Simulation summary

auricupride (AuCu3), In-on-Cu substitution, doped with 4.17% indium / r2SCAN meta-GGA / lattice parameter a: 3.764 Å / average distance from the dopant site to its 12 nearest neighbors: 2.739 Å / relative change in volume per atom: 2.476 %
V2PdAuS4 [P-3m1], In substituting for V, 1 in 8 / r2SCAN meta-GGA (remark: doubtful) / lattice parameter a: 3.297 Å / cell parameter along the c axis: 14.98 Å / average distance from the dopant site to its 6 nearest neighbors: 2.525 Å / relative change in volume per atom: 7.565 %
HfVO4 [C2/m], N-on-O substitution (site 1 of 4), 1 of 24 replaced / r2SCAN meta-GGA / lattice parameter a: 12.73 Å / lattice parameter b: 3.835 Å / cell parameter along the c axis: 6.673 Å / average distance from the dopant site to its 3 nearest neighbors: 2.006 Å / relative change in volume per atom: -0.172 %
Tl2MnSiSe4 [I-42m] / HSE06 hybrid DFT (remark: not the ground state) / lattice parameter a: 8.145 Å / cell parameter along the c axis: 6.562 Å / mass per unit volume: 6.162 g/cm^3 / mean nearest-neighbor separation: 2.577 Å / smallest interatomic separation: 2.292 Å
Ba2Au4AgGa3 [P-4m2] / r2SCAN meta-GGA / lattice parameter a: 4.711 Å / cell parameter along the c axis: 10.50 Å
Zr6AuSn [Pm-3], Cd-on-Sn substitution, 1 of 4 replaced / r2SCAN meta-GGA / lattice parameter a: 5.560 Å / average distance from the dopant site to its 12 nearest neighbors: 3.119 Å / relative change in volume per atom: -0.173 %
Cd4ZnS4Se [Imm2], Ag-on-Cd substitution (site 4 of 4), 1 of 12 replaced / r2SCAN meta-GGA / lattice parameter a: 4.077 Å / lattice parameter b: 4.069 Å / cell parameter along the c axis: 29.65 Å / average distance from the dopant site to its 4 nearest neighbors: 2.520 Å / relative change in volume per atom: -0.657 %
TiIrCoSi [F-43m] / r2SCAN meta-GGA (remark: not the ground state) / lattice parameter a: 5.933 Å